Computed values

diamond cubic Si (space group Fd-3m), pair made of the Li interstitial and Ga on a lattice site (Li$_{i}$–Ga$_{Si}$), charge 0, atom: Si with 3 Si at 2.35 to 2.38 Å, 1 Ga at 2.43 Å and 1 Li at 2.70 Å, 2.4 Å from the defect by HSE06 ΔSCF on r2SCAN geometries (remark: such values missed their lab check; one k-point can split like atoms by about 0.3 eV; the frozen core may make Si's shifts 10 to 20% too large) → core-level Si 2p binding-energy shift (relative to the perfect crystal) -0.28 eV
hydroxylated monoclinic ZrO2(-111), with 4.5 bridging OH per nm², C atom (in C6H18HfN3; bonded to 3 H and N; one of 6 alike) of the adsorbed product of the step O-H* + Hf(NMe2)4 → O-Hf(NMe2)3* + HNMe2, coverage 0.75 per nm² by HSE06 ΔSCF on r2SCAN+rVV10 geometries (remark: its lab check passed, but had no case like this; the product may have lower forms) → core-level C 1s binding energy (from the vacuum level of the adsorbate-free surface, calibrated to one measured line) 290.11 eV
bare amorphous Al2O3 by HSE06//r2SCAN+rVV10 (remark: one small patch, and a learned potential made the glass; a thin slab's edges, which may be those of its other face) → valence band maximum relative to the vacuum level -8.03 eV, conduction band minimum relative to the vacuum level -2.64 eV
InGaZnO$_{4}$ quenched into the amorphous state at 270 K ps⁻¹, O atom (of a hydroxyl; neighbours Zn at 1.95 Å (which has 4 O), Zn at 2.11 Å (5 O), In at 2.35 Å (5 O); H at 0.972 Å; 0.97 Å from the defect) at interstitial H (charge -1; as a hydroxyl; nearest metals Zn at 2.4 Å, Zn at 2.5 Å, In at 2.7 Å, In at 2.8 Å and Ga at 3.2 Å) by LAK on r2SCAN geometries (remark: such values missed their lab check; a learned potential made the glass; metals trap two of the electrons, and in HSE06 such forms are almost never as stable as charge +1) → quadrupole coupling C_Q of ¹⁷O -6.09 MHz, field-gradient asymmetry η 0.32